At the LDA level, CaScZnGa (F-43m) shows a density of states within about 0.2 eV of the Fermi level of 0.545 states/eV per atom and a mean Fermi velocity of 4.170 10⁵ m/s.
At the LDA level, SnPb4S5 (C2/m) shows a calculated gap between filled and empty levels of 0.055 eV.
At the LDA level, AuIrCa (Imma) shows a density of states within about 0.4 eV of the Fermi level of 0.662 states/eV per atom.
According to PBEsol, the (100) surface of BaMg2Si2 (I4/mmm) (13.8 Å film) has a work function of 3.2 eV.
According to HISS, the (100) facet of Ga3In2P4As (Imm2) (6.0-Å-thick slab) has an electron affinity of 4.7 eV.
At the PBEsol level, a Zn atom occupying a Ta lattice site in rhombohedral double perovskite TaBiBa2O6 (substitution level 1/4) (remark: doubtful) shows a net spin moment of the cell of 0.320 μB and a largest spin moment on one atom of 0.028 μB.
At the PBEsol level, a neutral Ge vacancy in CuGePSe (R3m) (28-atom cell) shows a density of states within about 0.4 eV of the Fermi level of 0.376 states/eV per atom.
At the GW (G0W0 from r²SCAN) level, B4 MgS shows a calculated band gap of 5.2 eV.
At the MACE-MPA-0 (machine-learned potential) level, Al4Ag3Co (C222) shows a shear modulus (Hill average) of 33.75 GPa, a Young's modulus (Hill average) of 91.34 GPa, a Poisson's ratio (Hill average) of 0.353, a longitudinal speed of sound in a polycrystal of 4.744 km/s, a transverse speed of sound in a polycrystal of 2.261 km/s and an elastic Debye temperature of 304.2 K.
At the r2SCAN level, a Pd atom occupying a Cu lattice site (site 1 of 7) in Cu7Ni5 (P3m1) (14.3% Pd substitution) (remark: doubtful) shows a net spin moment of the cell of 3.32 μB.
At the r2SCAN level, the (001) facet of Pt2Co (Cmcm) (3.8-Å-thick slab) shows a calculated band gap of 0.0 eV.
According to GAM, a S atom occupying a Te lattice site (next to 3 Ge and 3 Sb) in GeSb2Se2Te2 (Cm) (substitution level 1/12) (remark: doubtful: it includes the strain energy of another functional's geometry) has a substitution energy of -0.2 eV.